Compound & Symmetry & System & Method & Remark & E_form [eV] \\
\hline
BaAg2InSe4 & I-42m & neutral v(Se), pure-element reservoirs, 32-atom supercell & GGA-PBEsol & - & 1.06 \\
Sr6IrRh & Amm2 & neutral v(Sr) (site 1 of 4), pure-element reservoirs, 24-atom supercell & PET-OMAD-S (machine-learned potential) & - & 1.74 \\
Ca3Pd2As4 & C2/m & neutral As vacancy (next to 2 As and 1 Pd), 36-atom cell, from the pure elements & r²SCAN & - & 0.99 \\
Ti3V2CN4 & I4mm & neutral Va(Ti) (site 3 of 3), pure-element reservoirs, 50-atom supercell & r2SCAN+D3(BJ)-ATM & - & 4.07 \\
Sc8P3S4 & C2/m & neutral S vacancy (site 3 of 3), 30-atom cell, from the pure elements & r2SCAN+rVV10 & doubtful: it includes the strain energy of another functional's geometry & 4.90 \\
ZrV3C4 & R-3m & neutral Va(V) (site 1 of 2), pure-element reservoirs, 32-atom supercell & HSE & doubtful: it includes the strain energy of another functional's geometry & 6.26 \\
MoCr4 & I4/m & neutral v(Cr), 25-atom supercell, Mo-rich conditions & HSE & doubtful: it includes the strain energy of another functional's geometry & 3.69 \\
La2Au3Zn6 & P31m & neutral Au(Zn) (8-fold site), pure-element reservoirs, 33-atom supercell & PET-OMat-S (machine-learned potential) & - & -0.41 \\